DFT results

RPBE ΔSCF on r2SCAN+rVV10 geometries predicts that an O atom (bonded to 3 Co of the surface) of the adsorbed product of the step OH* → O* + H* (earlier: OH is adsorbed alone) on bare Co(0001) surface (adsorbed at a surface density of 1.19 × 10¹⁴ per cm²) (remark: the product may have lower forms) has a core-level O 1s binding energy (from the Fermi level, calibrated to one measured line) of 529.41 eV. r2SCAN ΔSCF on r2SCAN+rVV10 geometries predicts that a surface O atom (bonded to H, and to Al of the adsorbate; accepting an H bond from O; 0.6 Å above the adsorbate-free surface's top heavy atom) beside reacted AlMe3 (split into C2H7AlO (with OH from the slab, with no bond to the surface) and CH3 (on Si)) on Si₀.₅Ge₀.₅(100) with Si–OH and Ge–H on every dimer, alternating sides along the dimer row (adsorbed at a surface density of 0.82 × 10¹⁴ per cm²) (remark: its lab check passed, but had no case like this; one random arrangement of the alloy; other products may be lower) has a core-level O 1s binding energy (from the vacuum level of the adsorbate-free surface, calibrated to one measured line) of 536.30 eV. r2SCAN ΔSCF on r2SCAN+rVV10 geometries gives an O atom (in CHO2; bonded to C, and to Y of the surface) of reacted HCOOH (split into CHO2 (on Y) and H (on O)) on bixbyite-phase Y₂O₃(111) after hydroxylation, with 3.1 OH/nm² in bridging positions (adsorbed at a surface density of 0.52 × 10¹⁴ per cm²) (remark: its lab check passed, but had no case like this; other products may be lower) a core-level O 1s binding energy (from the vacuum level of the adsorbate-free surface, calibrated to one measured line) of 536.28 eV, a core-level O 1s binding-energy shift (relative to the substrate's own line) of 3.39 eV, an initial-state part of the O 1s shift (relative to the substrate's own line) of 1.97 eV and a final-state (screening) part of the O 1s shift (relative to the substrate's own line) of 1.42 eV. r2SCAN ΔSCF on r2SCAN+rVV10 geometries gives a surface O atom (bonded to H and La, and to Al of the adsorbate; donating an H bond to O; 0.4 Å above the adsorbate-free surface's top heavy atom) beside the adsorbed product of the step O-H* + O-AlEt2* → (O)2AlEt* + C2H6 (earlier: AlEt3 monomer binds at O-H and loses Et as C2H6) on La₂O₃(0001) (hexagonal, hydroxylated, 10.0 OH/nm²) (adsorbed at a surface density of 0.83 × 10¹⁴ per cm²) (remark: its lab check passed, but had no case like this; one of several forms of this termination; the surface is metastable, as it has a lower form; the product may have lower forms; a little less sure, as it converged slowly) a core-level O 1s binding energy (from the vacuum level of the adsorbate-free surface, calibrated to one measured line) of 534.69 eV. HSE06 ΔSCF on r2SCAN+rVV10 geometries predicts that an O atom (bonded to C and Si, and to Zr of the surface; one of 3 alike) of intact adsorbed Si(OEt)4 on clean (-111)-oriented monoclinic ZrO₂ surface (adsorbed at a surface density of 0.75 × 10¹⁴ per cm²) (remark: its lab check passed, but had no case like this) has a core-level O 1s binding energy (from the vacuum level of the adsorbate-free surface, calibrated to one measured line) of 537.58 eV and a core-level O 1s binding-energy shift (relative to the substrate's own line) of 2.40 eV. r2SCAN ΔSCF on r2SCAN+rVV10 geometries gives an O atom (bonded to H and C, and to Al of the surface) of intact adsorbed acetylacetone (enol) on clean amorphous Al₂O₃ surface (adsorbed at a surface density of 0.90 × 10¹⁴ per cm²) (remark: one small patch, and a learned potential made the glass; at best metastable, as a reacted form is lower) a core-level O 1s binding energy (from the vacuum level of the adsorbate-free surface, calibrated to one measured line) of 539.27 eV, a core-level O 1s binding-energy shift (relative to the substrate's own line) of 2.40 eV, an initial-state part of the O 1s shift (relative to the substrate's own line) of 1.98 eV and a final-state (screening) part of the O 1s shift (relative to the substrate's own line) of 0.42 eV. r2SCAN ΔSCF on r2SCAN+rVV10 geometries gives an O atom (in C4O4W; bonded to C; one of 4 alike) of the adsorbed product of the step W(CO)5* → W(CO)4* + CO* (earlier: W(CO)6 dissociates at its bond to CO) on bare Al(111) surface (adsorbed at a surface density of 0.91 × 10¹⁴ per cm²) (remark: its lab check passed, but had no case like this; the product may have lower forms; a charge-transfer final state, so the main line may lie higher) a core-level O 1s binding energy (from the Fermi level, calibrated to one measured line) of 532.31 eV. HSE06 ΔSCF on r2SCAN+rVV10 geometries gives a surface O atom (bonded to H and Hf, and to Ir of the adsorbate; 0.1 Å above the adsorbate-free surface's top heavy atom) beside the adsorbed product of the step O-H* + Ir(acac)3 → O-Ir(acac)2* + Hacac on surface-hydroxylated m-HfO₂(-111) (2.3 OH_t and 2.3 OH_br per nm²) (adsorbed at a surface density of 0.76 × 10¹⁴ per cm²) (remark: its lab check passed, but had no case like this; the product may have lower forms) a core-level O 1s binding energy (from the vacuum level of the adsorbate-free surface, calibrated to one measured line) of 536.65 eV and a core-level O 1s binding-energy shift (relative to the substrate's own line) of 1.45 eV. HSE06 ΔSCF on r2SCAN+rVV10 geometries predicts that an O atom (bonded to C and Si; one of 3 alike) of intact adsorbed (3-aminopropyl)triethoxysilane on amorphous SiO2 with 4.1 F per nm² (coverage 0.69 per nm²) (remark: its lab check passed, but had no case like this; one small patch, and a learned potential made the glass; the surface is metastable, as it has a lower form) has a core-level O 1s binding energy (from the vacuum level of the adsorbate-free surface, calibrated to one measured line) of 537.98 eV and a core-level O 1s binding-energy shift (relative to the substrate's own line) of -0.82 eV. r2SCAN ΔSCF on r2SCAN+rVV10 geometries predicts that a surface O atom (bonded to 2 Ga, and to Ga of the adsorbate; 1.8 Å below the adsorbate-free surface's top heavy atom) beside the adsorbed product of the step O-GaMe2* + H2O → O-GaMe(OH)* + CH4 (earlier: GaMe3 binds at O-H and loses Me as CH4) on hydroxylated β-Ga2O3(010), with 5.8 terminal OH and 5.8 bridging OH per nm² (coverage 0.73 per nm²) (remark: its lab check passed, but had no case like this; the product may have lower forms) has a core-level O 1s binding energy (from the vacuum level of the adsorbate-free surface, calibrated to one measured line) of 536.07 eV, a core-level O 1s binding-energy shift (relative to the substrate's own line) of 0.33 eV, an initial-state part of the O 1s shift (relative to the substrate's own line) of 0.17 eV and a final-state (screening) part of the O 1s shift (relative to the substrate's own line) of 0.16 eV. r2SCAN ΔSCF on r2SCAN+rVV10 geometries predicts that an O atom (bonded to C and Ir, and to Ir of the surface; one of 3 alike) of intact adsorbed Ir(acac)3 on bare Ir(111) surface (adsorbed at a surface density of 0.63 × 10¹⁴ per cm²) (remark: its lab check passed, but had no case like this) has a core-level O 1s binding energy (from the Fermi level, calibrated to one measured line) of 531.23 eV. r2SCAN ΔSCF predicts that an O atom (bonded to 1 Si at 1.86 Å and 3 W at 2.09 to 2.31 Å; bonded to the added Si; 1.4 Å outside the electrode's outer plane) at Si on Hf's site (2.8 Å into the monoclinic HfO2(010) from the electrode's outer plane) in a stack of m-HfO₂(010) sandwiched by W(110) electrodes (remark: atoms' shifts narrowly missed their lab check; one small model of the interface; includes a wider rearrangement of the stack; atoms move off their sites; the oxide's binding energies are probably too high) has a core-level O 1s binding energy (from the Fermi level, calibrated to one measured line) of 531.18 eV. r2SCAN ΔSCF on r2SCAN+rVV10 geometries gives an O atom (in C4H10AlO; bonded to C and Al, and to W of the surface) of the adsorbed product of the step AlMe2(OiPr) → AlMe(OiPr)* + Me* on bare W(110) surface (adsorbed at a surface density of 0.88 × 10¹⁴ per cm²) (remark: its lab check passed, but had no case like this; the product may have lower forms) a core-level O 1s binding energy (from the Fermi level, calibrated to one measured line) of 531.65 eV. RPBE ΔSCF on r2SCAN+rVV10 geometries predicts that a surface O atom (bonded to 3 Mo, and to Si of the adsorbate; 0.2 Å above the adsorbate-free surface's top heavy atom) beside reacted SiH2(NHtBu)2 (split into C8H21N2Si (on O) and H (on Mo)) on O-covered Mo(110) (0.50 ML, threefold sites, 2×1) (adsorbed at a surface density of 0.55 × 10¹⁴ per cm²) (remark: its lab check passed, but had no case like this; other products may be lower) has a core-level O 1s binding energy (from the Fermi level, calibrated to one measured line) of 531.70 eV. RPBE ΔSCF on r2SCAN+rVV10 geometries predicts that an O atom (bonded to C and Ti, and to Cu of the surface; one of 3 alike) of intact adsorbed Ti(OiPr)4 on bare Cu(111) (coverage 0.67 per nm²) (remark: its lab check passed, but had no case like this) has a core-level O 1s binding energy (from the Fermi level, calibrated to one measured line) of 531.60 eV. r2SCAN ΔSCF on r2SCAN+rVV10 geometries gives a surface O atom (bonded to H and In, and to Zn of the adsorbate; 0.8 Å above the adsorbate-free surface's top heavy atom) beside the adsorbed product of the step O-ZnEt* + H2O → O-Zn(OH)* + C2H6 (earlier: ZnEt2 binds at O-H and loses Et as C2H6) on bixbyite-phase In₂O₃(111) after hydroxylation, with 3.4 OH/nm² in bridging positions (adsorbed at a surface density of 0.56 × 10¹⁴ per cm²) (remark: its lab check passed, but had no case like this; the product may have lower forms) a core-level O 1s binding energy (from the vacuum level of the adsorbate-free surface, calibrated to one measured line) of 536.21 eV, a core-level O 1s binding-energy shift (relative to the substrate's own line) of 2.34 eV, an initial-state part of the O 1s shift (relative to the substrate's own line) of 0.96 eV and a final-state (screening) part of the O 1s shift (relative to the substrate's own line) of 1.38 eV.